{"compound": "zinc-blende SiGe", "space_group": "F-43m", "system": "vacancy of Si next to interstitial F, an ordered alloy", "method": "r2SCAN", "remark": "v_Si–F_i(-1) can rearrange into a lower defect; F_i can rearrange into a lower defect", "pair binding energy (positive if bound) for v_Si^{0} + F_i^{-} → (v_Si-F_i)^{-} [eV]": 1.35}
{"compound": "α-Mg2SiO4", "system": "O_i center", "method": "r2SCAN with HSE06 band edges", "remark": "further charges may be stable", "E(0/+) - E_VBM [eV]": 1.06, "E_CBM - E(0/+) [eV]": 5.63, "E(2-/0) - E_VBM [eV]": 3.76, "E_CBM - E(2-/0) [eV]": 2.94}
{"compound": "Mg4VN4", "space_group": "P-1", "system": "(001) surface, ending in half a plane of Mg over N, from the bulk band edges", "method": "HSE06", "E_vac − E_VBM [eV]": 4.1}
{"compound": "(001)-oriented Hf4CuSi4 surface", "space_group": "#12", "system": "terminated by a half-occupied layer of Cu, with HfSi beneath", "method": "r2SCAN", "average surface stress (f_xx + f_yy)/2 (positive in tension) [N/m]": 0.8}
{"compound": "MnIr6Al5", "space_group": "Cmmm", "system": "(100) surface, ending in MnIr6Al5 over MnIr6Al5", "method": "r2SCAN", "work function φ [eV]": 5.0}
{"compound": "ordered In0.25Al0.75Sb", "space_group": "#215", "system": "Co_In center, optimal growth conditions for forming the defect", "method": "r2SCAN+rVV10 with HSE06 band edges", "formation energy (charge +2, Fermi level at VBM) [eV]": 3.10, "formation energy (charge +1, Fermi level at VBM) [eV]": 2.64, "formation energy (charge 0, Fermi level at VBM) [eV]": 2.28, "formation energy (charge -1, Fermi level at VBM) [eV]": 2.36, "formation energy (charge -2, Fermi level at VBM) [eV]": 3.78}
{"compound": "InGa2Te3", "space_group": "#12", "system": "As_Te center, 4i site at (0.16, 0, 0.69), under the growth conditions most favorable for the defect", "method": "r2SCAN+rVV10 with HSE06 band edges", "formation energy (charge 0, Fermi level at VBM) [eV]": 1.18, "formation energy (charge -1, Fermi level at VBM) [eV]": 1.27}
{"compound": "ordered Hg0.25Cd0.75Cl2", "space_group": "#166", "system": "S_Cl center, Wyckoff position 18h (0.16, 0.84, 0.58)", "method": "HSE06", "remark": "further charges may be stable", "E(+/3+) - E_VBM [eV]": 0.78, "E_CBM - E(+/3+) [eV]": 2.99, "E(-/+) - E_VBM [eV]": 1.52, "E_CBM - E(-/+) [eV]": 2.25}
{"compound": "CuxAg1−xAlSe2 (x = 0.875)", "space_group": "#122", "system": "random substitutional alloy", "method": "r2SCAN", "E_f [eV/atom]": -0.7}
{"compound": "TiGe2O6", "space_group": "#15", "system": "v_O center, on the 8f position with (x, y, z) = (0.14, 0.23, 0.24)", "method": "r2SCAN with HSE06 band edges", "E(0/2+) - E_VBM [eV]": 3.16, "E_CBM - E(0/2+) [eV]": 1.97, "E(-/0) - E_VBM [eV]": 4.24, "E_CBM - E(-/0) [eV]": 0.88}
{"compound": "ordered Mg0.125Cd0.875Te", "space_group": "#216", "system": "neutral v_Mg center, Mg-rich limit", "method": "r2SCAN+rVV10", "defect formation enthalpy ΔH_f [eV]": 3.9}
{"compound": "(001)-oriented Ca3Ti2O7 surface", "space_group": "#139", "system": "O-terminated, with Ca beneath, from the bulk band edges", "method": "r2SCAN", "electron affinity (EA) [eV]": 2.5}
{"compound": "(010)-oriented Ca3Sn2O7 surface", "space_group": "#36", "system": "terminated by 4 O, with 3 O beneath", "method": "r2SCAN", "filled surface-state level above E_v [eV]": 0.39, "empty surface state depth below E_C [eV]": 0.47, "average surface stress (f_xx + f_yy)/2 (positive in tension) [N/m]": 1.4}
{"compound": "YV0.375Al0.625O3", "space_group": "Pnma", "system": "random alloy", "method": "HSE06", "computed band gap [eV]": 2.8}
{"compound": "cinnabar (HgS)", "space_group": "P3221", "system": "Ni on Hg's site", "method": "HSE06", "E(-/0) - E_VBM [eV]": 1.89, "E_CBM - E(-/0) [eV]": 0.41}
{"compound": "Zr4Fe2N", "space_group": "Fd-3m", "system": "dilute Nb solute", "method": "r2SCAN", "remark": "it replaces Zr", "enthalpy of solution at saturation [eV]": -0.38, "volume difference relative to the pure host [Å³ per solute atom]": -3.7}
{"compound": "HgCd3Se4", "space_group": "P-43m", "system": "F on Se's site, in the growth that favours it most", "method": "r2SCAN+rVV10 with HSE06 band edges", "midgap formation energy [eV]": 0.78}
{"compound": "Ca2LaMn2O7", "space_group": "#63", "method": "r2SCAN", "atomic volume [Å3/atom]": 12}
{"compound": "orthorhombic GeS2", "system": "S_i center, optimal growth conditions for forming the defect", "method": "r2SCAN+rVV10 with HSE06 band edges", "remark": "further charges may be stable; From another starting structure this defect rearranged the whole cell, so a lower form exists, its energies are upper limits, and its levels may be wrong", "formation energy (charge +2, Fermi level at VBM) [eV]": -0.69, "formation energy (charge +1, Fermi level at VBM) [eV]": 0.14, "formation energy (charge 0, Fermi level at VBM) [eV]": 0.98}
{"compound": "(001)-oriented La3Co2Al3 surface", "space_group": "#12", "system": "terminated by a half-occupied layer of Al, with La beneath", "method": "r2SCAN", "surface energy [J m-2]": 1.0}
{"compound": "(111)-oriented BaPtSi surface", "space_group": "#198", "system": "Pt-terminated, with 3 Si beneath", "method": "r2SCAN", "work function φ [eV]": 3.7}
{"compound": "(100)-oriented L12 VPt3 surface", "system": "terminated by a half-occupied layer of Pt, with VPt beneath", "method": "r2SCAN", "surface relaxation Δz of the outer Pt atoms (relative to the slab center, outward positive) [angstrom]": -0.34}
{"compound": "La3Ir0.375Ta0.625O7", "space_group": "Cmcm", "system": "random alloy", "method": "r2SCAN", "ΔH_mix [meV atom⁻¹]": 1.1, "mixing enthalpy interaction parameter [eV per shared site]": 0.053, "mass density [g/cm³]": 7.25, "relative volume deviation from Vegard's law [%]": 0.4}
{"compound": "KErO2", "space_group": "#166", "system": "K_i center", "method": "DD-RSH-CAM", "remark": "further charges may be stable; 4f levels left out", "E(0/+) - E_VBM [eV]": 6.86, "E_CBM - E(0/+) [eV]": 0.48}